First-principles data

Task: estimate the HSE06 (relaxed in HSE06) result for substitutional F on the O site in amorphous Ga-Zn-O (Ga:Zn = 1:2) (at an O site originally bonded to Zn at 1.90 Å, Zn at 1.92 Å, Zn at 1.95 Å, Zn at 2.04 Å, Fermi level at the conduction band minimum, against ½F2 and ½O2) (remark: a learned potential made the glass; not checked against measurements; one site in one model; the ion has left its site, so it's more like an interstitial near a neutral vacancy).
Answer: energy of formation for charge state -1 0.02 eV

Task: estimate the rev-vdW-DF2 result for the surface reaction CH3CHC(O)CCHCHC(ads) + O(ads) → CH3CC(O)CCHCHC(ads) + OH(ads) on Ir(111) (remark: this method missed its lab check).
Answer: E_act vs. separately adsorbed reactants 1.25 eV

Task: estimate the PBE0-D3(BJ)/SMD//B3LYP-D4 with no outer waters result for the aqueous conversion of [LaCl(H2O)7]²⁺ (square antiprismatic, singlet) to [LaCl(H2O)8]²⁺ (tricapped trigonal prismatic, singlet) (balanced by liquid water) (remark: not checked against measurements).
Answer: ΔG°(25 °C) 3.8 kJ mol⁻¹

Q: What does HSE06 give for wurtzite-structure AlN containing 12.5 at.% gallium and 12.5 at.% lanthanum relative to total cations (stress-free, one quasi-random Al36Ga6La6N48 cell, single domain) (remark: the same calculation in r2SCAN+rVV10 missed its lab check)?
A: The piezoelectric modulus d33 is 6.7 pm/V, the piezoelectric modulus d31 is -2.9 pm/V, the piezoelectric modulus d15 is -6.2 pm/V and the piezoelectric strain coefficient d33,f of a laterally clamped film, along c is 4.70 pm/V.

Task: estimate the r2SCAN-D4//ωB97X-D3(BJ) result for the gas-phase dissociative electron attachment e⁻ + BMe(PH3) → B(PH3) + CH3⁻ (remark: not checked against measurements; a ground state's spin is unsure).
Answer: Eth (thermochemical, 0 K) 3.94 eV

Q: What does HSE06 on r2SCAN geometries give for an O atom (bonded to 3 Ga; 3.68 Å from the defect) at interstitial H (charge -1; as a hydroxyl; nearest metals Ga at 2.4 Å, Ga at 2.5 Å, Ga at 2.5 Å, Ga at 2.6 Å and Ga at 2.7 Å) in Ga2O3 in the amorphous state (remark: such values missed their lab check; a learned potential made the glass; metals trap two of the electrons, and in HSE06 such forms are almost never as stable as charge +1; includes a lasting rearrangement of the glass)?
A: The C_Q(¹⁷O) is 4.13 MHz.

Q: What does r²SCAN give for the S-doped Σ7 (321)[-111] symmetric tilt grain boundary of bcc Mo (interstitial, 5.38 solute atoms per nm²)?
A: The smallest distance between an sulfur atom and any molybdenum atom is 2.35 Å, the min. S-S interatomic distance, d_min is 2.73 Å, the sulfur solute charge by Bader partitioning is -1.06 e and the dilation normal to the GB plane relative to the clean GB is 0.50 Å.

Q: What does optB88-vdW//rev-vdW-DF2 give for SiCl2 adsorbed on Si-terminated hexagonal MoSi2(10-11) (remark: the same calculation in rev-vdW-DF2 missed its lab check on binding energies; some starts fell apart, so it may be short-lived)?
A: The ΔG_ads (harmonic approximation, 200 °C, 10 Pa) is -1.05 eV, the ΔG_ads (harmonic approximation, 300 °C, 10 Pa) is -0.79 eV and the ΔG_ads (harmonic approximation, 400 °C, 10 Pa) is -0.53 eV.

Task: estimate the HSE06 on r2SCAN+rVV10 geometries result for ML GeSe (structure type: SnS) (at -2% strain along the armchair axis with the other axis held, uniform polarization reversal at fixed lattice) (remark: not checked against measurements; not at this method's own saddle).
Answer: transition barrier between opposite polarization states 303.81 meV per 4-atom cell

Task: estimate the r²SCAN result for an O atom (bonded to 1 In and 3 Ga; 3.27 Å from the defect) at an O vacancy (charge +2; the missing O was bonded to 1 In and 2 Ga; nearest metals Ga at 1.7 Å, Ga at 1.9 Å, In at 2.2 Å, In at 3.2 Å and Ga at 3.5 Å) in amorphous In-Ga oxide (In:Ga = 1:2) (remark: such values missed their lab check; a learned potential made the glass).
Answer: C_Q(¹⁷O) -2.21 MHz and asymmetry parameter η of the electric field gradient tensor 0.54

Q: What does scalar-relativistic CCSD(T) give for an isolated neutral Y–W atom pair (lowest electronic state found, head-on collision, by centre-of-mass energy) (remark: not checked against measurements; lacks spin-orbit coupling, which matters here)?
A: The r_min at 3 eV is 1.774 Å, the r_min at 10 eV is 1.615 Å, the r_min at 30 eV is 1.419 Å and the r_min at 100 eV is 1.170 Å.

Task: estimate the HSE06 band edges on the r2SCAN+rVV10 line-up result for a polar o-phase (Pca21) HfO2 (001) layer between two grounded Co-terminated CoSi2 (001) contacts (8 cation planes thick, fluorite-type CoSi2 strained to fit the film, abrupt single-domain model, polarization counted from cubic fluorite) (remark: this method missed its lab check; the electrode is strained by up to 5.6%).
Answer: electron barrier height for polarization directed away from the interface 2.34 eV, φBn at the interface where P points from the film into the electrode 3.59 eV, Φp (P pointing away from the interface) 3.87 eV and hole Schottky barrier height with polarization pointing toward the interface 2.61 eV

Q: What does r2SCAN ΔSCF on HSE06 geometries give for a Ga atom (bonded to 3 N at 1.99 to 2.03 Å and 1 Al at 2.69 Å; 1.6 Å from the defect's centre; 0.7 Å into the GaN from the interface at the Ga face (0001) of GaN) at an O vacancy (charge 0; 0.8 Å into the amorphous Al2O3 from the interface at the Ga face (0001) of GaN) in a stack of Al2O3 film on the GaN(0001) substrate (remark: atoms' shifts narrowly missed their lab check; one small model of the interface; the glass has partly ordered)?
A: The Ga 2p BE shift vs. the same atom without the defect is -0.49 eV.

Q: What does ωB97M-V//ωB97X-D3(BJ) give for the gas-phase dissociative ionization e⁻ + ZrCpBr3 → ZrCpBr2⁺ + Br + 2 e⁻ (remark: not checked against measurements)?
A: The Eth (thermochemical, 0 K) is 10.81 eV.

Q: What does rev-vdW-DF2 give for the decomposition of the BO adsorbate to B and O adatoms on mixed Al/Rh-terminated RhAl(110) (remark: not checked against measurements)?
A: The reaction energy E_rxn, non-interacting separate adsorbates is 1.00 eV.

Task: estimate the r2SCAN+rVV10 result for the reaction B2H6(g) → BH3* + BH3(g) (dissociative adsorption) at the two atoms of one dimer (bare Si and bare Si) on H-precovered Si(001)-(2×1), reaction site excepted, with one Sb atom in the subsurface directly under the site (2.36 nm² cell) (remark: this method missed its lab check on barriers; the products lie above the transition state; the saddle covers only part of the step).
Answer: activation energy with respect to the adsorbed reactant 0.82 eV, transition-state energy relative to the separated reactants 0.60 eV and overall activation energy, largest rise from any state to a later one, with desorption included 1.13 eV